Relaxed structures from a DFT study of interstitial C near the interface of SiO2 on 4H-SiC(1-100)

They can include metastable forms and reference structures, such as a clean host or a free molecule. Learned potentials proposed many of the starting structures, and made any amorphous part.

A periodic cell (C161H8O138Si224, charge -1, net moment 1 μB), relaxed in HSE06:
531
Lattice="12.3112 10.0772 0 -12.3112 10.0772 0 -0.1149 0.7693 25.09" pbc="T T T"
C -7.697 7.189 0.138
Si -4.677 5.19 0.205
Si 4.529 5.279 0.186
C -4.589 7.093 0.222
C 7.775 7.076 0.195
C 1.486 7.182 0.24
C 4.609 7.192 0.161
H -9.275 10.021 0.184
H 3.035 10.032 0.19
Si -4.68 15.246 0.2
Si 4.534 15.363 0.184
Si 1.475 5.293 0.322
Si 1.477 15.372 0.329
C 1.465 17.256 0.276
Si -1.576 5.145 0.373
C -1.576 7.031 0.363
Si -1.562 15.222 0.382
C -1.568 17.113 0.393
Si 3.024 2.785 1.128
Si -9.25 7.763 1.115
Si -6.153 7.763 1.069
Si 3.054 7.762 1.133
Si 6.169 7.773 1.054
Si -6.214 12.765 1.143
Si 3.026 12.866 1.135
C -6.234 14.656 1.061
C 6.075 14.654 1.063
Si -0.028 2.652 1.176
C -3.162 4.549 1.163
C -0.014 4.537 1.186
C 3.033 4.679 1.192
Si -3.119 7.76 1.169
Si -0.04 7.757 1.184
Si 9.213 7.761 1.21
C -9.272 9.634 1.211
C -0.075 9.637 1.21
C 3.042 9.629 1.212
C -6.147 9.655 1.164
C -3.114 9.66 1.195
C 6.16 9.655 1.18
C 9.178 9.656 1.209
Si -0.015 12.725 1.178
Si -3.12 12.774 1.245
Si 6.09 12.777 1.154
C -3.159 14.62 1.152
C -0.01 14.609 1.195
C 3.035 14.758 1.197
Si -0.038 17.837 1.216
C -0.093 19.719 1.221
Si -3.14 2.708 1.25
C 1.523 2.089 2.037
Si -10.816 10.272 2.049
Si -7.719 10.28 2.023
Si 4.588 10.282 2.037
C -7.763 12.182 2.01
C 1.53 12.163 2.046
C 4.546 12.179 2.019
C -1.579 2.085 2.09
Si -4.649 10.265 2.091
Si -1.589 10.262 2.108
Si 1.498 10.27 2.054
Si 7.654 10.271 2.11
Si 10.711 10.269 2.119
C -4.678 12.164 2.075
C -1.564 12.157 2.091
C 7.623 12.165 2.087
Si -6.205 5.224 2.879
Si -3.133 5.223 2.928
Si 6.111 5.217 2.879
C -6.178 7.121 2.874
C -3.105 7.116 2.942
C -0.027 7.103 2.948
C 3.053 7.139 2.923
C 6.151 7.117 2.856
Si -3.131 15.291 2.929
C 3.053 17.22 2.921
Si -0.031 5.203 2.955
Si 3.043 5.252 2.953
Si -0.028 15.279 2.963
Si 3.046 15.334 2.955
C -3.104 17.187 2.961
C -0.031 17.179 2.97
Si -1.575 2.709 3.845
Si 1.51 2.708 3.818
C -4.671 4.599 3.812
C -1.585 4.595 3.828
C 1.51 4.598 3.847
C 4.585 4.602 3.809
Si -4.651 7.737 3.807
Si -1.57 7.733 3.833
Si 1.51 7.747 3.826
Si 7.662 7.737 3.818
Si -7.713 7.754 3.79
Si 4.603 7.753 3.784
C -10.815 9.637 3.83
C -7.718 9.644 3.81
C 1.499 9.635 3.832
C 4.592 9.641 3.816
Si -7.743 12.787 3.798
Si -4.661 12.783 3.831
Si -1.569 12.781 3.845
Si 1.513 12.785 3.824
Si 4.567 12.79 3.805
Si 7.646 12.79 3.84
C -4.669 14.672 3.81
C -1.585 14.669 3.828
C 4.583 14.679 3.814
Si 1.516 17.826 3.829
C -4.645 9.626 3.851
C -1.575 9.622 3.864
C 7.663 9.625 3.863
C 10.729 9.623 3.872
C 1.512 14.675 3.852
Si -1.567 17.811 3.851
Si -0.033 0.186 4.728
C -0.033 2.084 4.714
Si -9.265 10.263 4.699
Si -6.189 10.264 4.707
Si -3.111 10.259 4.734
Si -0.033 10.262 4.727
Si 3.045 10.262 4.705
Si 6.119 10.267 4.716
Si 9.198 10.262 4.744
C -9.27 12.16 4.701
C -6.202 12.159 4.692
C -3.113 12.157 4.722
C -0.03 12.16 4.718
C 3.042 12.158 4.707
C 6.107 12.159 4.699
C 9.195 12.159 4.725
Si -4.656 5.23 5.588
Si -1.577 5.228 5.599
Si 1.503 5.227 5.618
Si 4.586 5.228 5.583
C -7.718 7.126 5.58
C -4.645 7.121 5.591
C -1.568 7.118 5.611
C 1.509 7.121 5.61
C 4.596 7.124 5.574
C 7.665 7.118 5.595
Si -4.655 15.303 5.589
Si -1.576 15.303 5.602
Si 1.505 15.306 5.621
Si 4.586 15.307 5.586
C -1.569 17.193 5.621
C 1.511 17.2 5.615
Si -0.038 2.708 6.484
C -3.11 4.597 6.484
C -0.045 4.598 6.5
C 3.05 4.597 6.495
Si -6.18 7.746 6.471
Si -3.107 7.744 6.489
Si -0.035 7.743 6.502
Si 3.056 7.742 6.482
Si 6.13 7.746 6.474
C -9.268 9.633 6.481
C -6.182 9.634 6.481
C -3.1 9.633 6.505
C -0.033 9.631 6.501
C 3.043 9.631 6.484
C 6.127 9.633 6.487
C 9.209 9.633 6.512
Si -9.272 12.783 6.469
Si -6.19 12.781 6.456
Si -3.105 12.783 6.491
Si -0.037 12.785 6.486
Si 3.039 12.784 6.474
Si 6.12 12.784 6.461
Si 9.205 12.786 6.494
C -6.194 14.67 6.465
C -3.11 14.673 6.485
C -0.045 14.675 6.502
C 3.05 14.674 6.499
C 6.117 14.671 6.468
Si -3.108 17.822 6.495
Si -0.032 17.82 6.506
Si 3.057 17.82 6.486
C -0.033 19.709 6.502
C -7.726 12.156 7.323
C 4.584 12.155 7.328
C -1.564 2.089 7.396
C 1.493 2.081 7.356
Si -10.807 10.263 7.375
Si -7.725 10.26 7.352
Si -4.642 10.264 7.369
Si -1.563 10.267 7.395
Si 1.503 10.263 7.376
Si 4.585 10.261 7.355
Si 7.668 10.265 7.373
Si 10.749 10.267 7.398
C -4.651 12.157 7.351
C -1.564 12.166 7.396
C 1.493 12.157 7.359
C 7.66 12.158 7.354
C -6.168 7.118 8.243
C 6.142 7.117 8.243
Si -6.191 15.302 8.231
Si 6.12 15.304 8.232
Si -3.104 5.23 8.26
Si -0.052 5.226 8.28
Si 3.051 5.223 8.279
C -3.102 7.122 8.267
C -0.04 7.119 8.287
C 3.06 7.118 8.269
Si -3.104 15.306 8.261
Si -0.052 15.304 8.282
Si 3.052 15.301 8.282
C -3.103 17.199 8.271
C -0.04 17.196 8.29
C 3.06 17.195 8.273
Si 1.484 2.698 9.122
C -4.657 4.596 9.093
C 1.486 4.588 9.146
Si -7.69 7.733 9.141
Si -4.638 7.749 9.149
Si 4.62 7.732 9.14
Si 7.673 7.749 9.15
C -7.717 9.617 9.119
C -4.631 9.634 9.141
C 4.594 9.616 9.12
C 7.679 9.634 9.144
Si -7.721 12.782 9.073
Si -4.65 12.785 9.115
Si 1.484 12.775 9.125
Si 4.59 12.783 9.077
Si 7.662 12.786 9.117
C -4.657 14.673 9.092
C 1.487 14.665 9.148
Si -1.561 2.714 9.182
C -1.586 4.606 9.209
C 4.606 4.594 9.163
Si -1.583 7.749 9.182
Si 1.511 7.743 9.15
C -10.811 9.63 9.155
C -1.556 9.638 9.175
C 1.499 9.629 9.155
C 10.757 9.638 9.178
Si -1.561 12.79 9.183
C -1.586 14.683 9.21
C 4.607 14.672 9.165
Si -1.582 17.826 9.184
Si 1.512 17.82 9.153
C -9.261 12.123 9.904
C -6.204 12.147 9.948
C 3.05 12.123 9.906
Si -9.253 10.227 10.006
Si 3.058 10.227 10.005
Si -6.183 10.264 9.986
Si -3.095 10.274 10.042
Si 6.127 10.264 9.988
Si 9.217 10.275 10.043
C 6.108 12.147 9.95
C -3.117 12.157 10.014
C 9.194 12.157 10.014
C -0.016 2.098 10.104
Si -0.025 10.27 10.085
C -0.016 12.175 10.106
Si -0.021 20.348 10.086
Si -4.663 5.235 10.837
Si -4.663 15.312 10.836
Si 1.48 5.235 10.912
C -7.644 7.114 10.926
C -4.631 7.134 10.932
C 1.516 7.125 10.928
C 4.666 7.113 10.925
C 7.68 7.134 10.932
Si 1.481 15.312 10.914
C 1.518 17.203 10.929
Si 4.647 5.219 10.972
Si -1.595 5.257 11.013
C -1.603 7.151 10.99
Si -1.595 15.334 11.015
Si 4.649 15.297 10.974
C -1.601 17.228 10.991
Si -9.277 12.776 11.599
Si 3.034 12.776 11.601
C 3.032 4.587 11.731
Si -6.244 12.753 11.698
Si 6.068 12.753 11.7
C 3.033 14.664 11.733
C -3.191 4.563 11.773
Si 3.11 7.696 11.766
Si -6.134 7.807 11.829
Si -0.033 7.761 11.805
Si 6.176 7.806 11.827
C -9.236 9.568 11.79
C 3.074 9.568 11.786
C -6.172 9.68 11.751
C -3.089 9.697 11.833
C 6.139 9.679 11.753
C 9.223 9.697 11.833
Si -3.102 12.762 11.783
Si 9.21 12.762 11.783
C -6.104 14.626 11.843
C -3.192 14.641 11.773
C 6.209 14.625 11.845
Si -0.029 17.84 11.805
Si 3.111 17.773 11.768
Si -0.013 2.751 11.919
C -0.047 4.648 11.922
Si -3.14 7.821 11.871
C -0.019 9.625 11.883
Si -0.013 12.829 11.921
C -0.047 14.726 11.924
Si -3.138 17.898 11.868
C -0.014 19.704 11.887
C 1.616 2.052 12.647
Si -7.717 10.281 12.64
Si 4.592 10.28 12.638
C 1.616 12.127 12.648
C -7.796 12.171 12.573
C -4.708 12.2 12.622
C 4.515 12.169 12.573
C 7.604 12.198 12.622
C -1.576 2.087 12.706
Si -10.735 10.222 12.699
Si 1.571 10.22 12.686
Si -4.663 10.333 12.661
Si 7.649 10.333 12.66
C -1.577 12.165 12.707
Si -1.549 10.293 12.792
Si 10.765 10.292 12.791
O -3.613 4.941 13.125
O -3.616 15.019 13.125
O 3.281 6.923 13.217
O 3.282 16.998 13.216
O -0.079 7.099 13.303
O -0.073 17.179 13.303
Si 2.986 5.334 13.434
Si 2.989 15.41 13.437
O -5.924 7.513 13.456
O 6.388 7.511 13.456
O -3.343 7.572 13.502
Si -5.155 14.522 13.502
Si 7.159 14.521 13.505
O -3.34 17.646 13.498
Si 0.079 5.505 13.61
Si 0.083 15.586 13.61
H -1.645 2.479 13.73
H -1.647 12.557 13.731
O 2.126 2.537 13.923
O 2.128 12.6 13.927
O -4.997 12.912 13.859
O 7.318 12.91 13.859
H -7.673 9.834 14.046
H 4.632 9.831 14.044
Si -8.544 12.86 14.107
Si 3.768 12.855 14.108
O 1.563 5.25 14.177
O -10.557 9.735 14.235
O -4.702 9.733 14.176
O 1.738 9.712 14.216
O 7.611 9.731 14.176
O 1.565 15.322 14.178
O 4.003 4.407 14.303
Si -4.654 8.107 14.337
Si 7.661 8.105 14.329
O 4.004 14.478 14.303
O -1.485 9.839 14.368
O 10.831 9.834 14.364
O -5.668 5.117 14.838
O -0.915 5.089 14.809
O -5.671 15.199 14.835
O -0.914 15.184 14.811
O -8.099 12.163 15.463
O 4.218 12.16 15.466
O 2.796 7.737 15.747
Si 1.769 8.999 15.664
O 2.813 17.815 15.737
Si 1.795 19.082 15.681
O -4.65 7.839 15.928
O 7.671 7.835 15.922
Si -1.125 9.418 15.899
Si -1.103 19.489 15.89
O 0.241 8.533 15.955
O 0.262 18.614 15.953
O -1.262 3.089 16.445
Si -0.951 4.676 16.374
O -7.213 6.406 16.429
O 5.096 6.414 16.439
O -1.247 13.164 16.414
Si -0.947 14.753 16.37
Si -6.187 15.239 16.362
Si 6.131 15.241 16.367
O -2.356 8.684 16.606
O -2.327 18.734 16.594
O 2.301 10.092 16.746
Si -8.291 7.53 16.822
Si 4.009 7.529 16.818
O -9.995 10.077 16.79
O -0.79 10.693 16.811
O 11.518 10.693 16.802
Si -8.087 12.906 16.901
Si 4.226 12.917 16.898
O -6.808 13.865 16.937
O 5.513 13.861 16.942
O -7.644 9.031 17.023
O 2.977 3.842 17.081
O 0.48 4.918 17.13
O -2.152 5.433 17.116
O 4.646 9.029 17.058
O 2.979 13.925 17.069
O 0.476 14.994 17.14
O -2.158 15.496 17.113
O -4.847 5.257 17.219
Si 8.537 8.341 17.237
O -4.859 15.34 17.223
Si -3.804 8.354 17.257
Si -0.593 2.032 17.47
Si -0.587 12.119 17.457
O 0.957 2.416 17.707
Si -8.653 10.129 17.726
Si 3.619 10.149 17.7
O 0.967 12.49 17.691
Si 1.561 3.914 17.83
Si 1.567 13.99 17.829
O -8.086 11.642 17.906
O 4.208 11.645 17.905
Si -3.497 5.521 18.014
O -4.522 9.619 18.01
O 7.831 9.623 17.984
Si -3.501 15.589 18.009
O 3.306 7.111 18.219
O 3.304 17.205 18.212
O -3.616 7.127 18.333
O -3.617 17.199 18.327
O -1.251 2.155 18.93
O -1.249 12.285 18.91
O -3.435 4.354 19.152
O -8.958 9.583 19.211
O 3.244 9.599 19.177
O -3.447 14.434 19.157
O 1.85 4.325 19.361
O 1.87 14.375 19.363
Si 8.09 10.185 19.52
Si -8.74 7.998 19.576
Si 3.411 8.026 19.553
O -2.673 9.821 19.615
O 9.661 9.763 19.637
Si -4.272 10.18 19.556
O 7.942 11.838 19.793
O -4.403 11.857 19.807
O -7.184 7.726 19.894
O 4.899 7.794 20.12
O -0.463 8.23 20.229
Si -3.745 13.313 20.328
Si 8.572 13.321 20.327
O -0.437 18.311 20.333
Si -1.005 2.189 20.531
O 2.195 7.614 20.501
O 7.089 9.305 20.503
Si -0.999 12.282 20.511
O 2.298 17.699 20.511
O -5.225 9.325 20.568
Si -1.531 9.396 20.673
Si -1.533 19.454 20.744
Si 1.238 4.366 20.856
Si 1.261 14.444 20.858
O 0.215 3.127 21.003
O 0.448 5.78 21.011
Si 0.688 7.384 21.028
O -0.703 10.762 20.988
O 0.207 13.228 21.004
O 0.513 15.877 21.004
Si 0.797 17.477 21.049
O -2.379 2.813 21.096
Si 6.159 8.075 21.085
O 11.573 10.758 21.053
O -2.381 12.882 21.09
Si -6.185 8.088 21.215
O 6.961 6.677 21.276
O -5.463 6.613 21.363
O 7.778 14.219 21.445
O -4.507 14.253 21.453
O 2.45 4.169 21.945
O -2.427 8.891 21.886
O 9.799 8.92 21.939
O 2.458 14.221 21.958
O -7.552 8.361 22.096
Si -4.496 5.613 22.183
O -3.026 6.361 22.246
Si -4.486 15.713 22.184
O -3.045 16.484 22.375
O 0.638 7.928 22.538
O 5.495 8.363 22.526
O 0.743 17.976 22.572
Si -2.875 7.833 22.991
O -5.521 8.49 23.137
O 2.938 8.967 23.133
Si -2.88 17.951 23.079
O -9.433 9.228 23.395
Si 2.742 4.516 23.498
Si 2.749 14.586 23.508
Si 1.403 8.793 23.646
Si 4.475 8.93 23.62
Si -7.839 8.952 23.559
O -11.677 10.294 23.688
O 0.777 10.308 23.706
O -7.272 10.493 23.683
O -4.982 15.539 23.73
Si 1.371 18.911 23.706
O -4.91 5.405 23.756
O 4.091 5.424 23.768
O 4.952 10.495 23.761
O 4.099 15.482 23.777
O 1.456 5.425 23.914
C -4.459 8.208 23.857
O 8.052 8.237 23.915
O -1.802 10.942 23.908
O -4.634 11.024 23.879
O 7.619 10.975 23.889
O 10.437 10.952 23.921
O 1.461 15.493 23.926
O -1.639 8.061 24.045
H -1.656 5.475 24.059
H -1.627 15.574 24.063
O -1.619 18.176 24.078
Si -0.391 1.044 24.596
O 2.849 3.272 24.573
Si -0.321 11.114 24.584
Si -6.12 11.19 24.55
Si 6.149 11.2 24.581
Si -3.219 11.291 24.622
Si 9.03 11.294 24.638
O 2.853 13.338 24.584
O -0.134 2.658 24.791
O -0.088 12.73 24.791
O -6.352 12.8 24.761
O 5.94 12.804 24.771
O -3.191 12.914 24.836
O 9.049 12.91 24.845
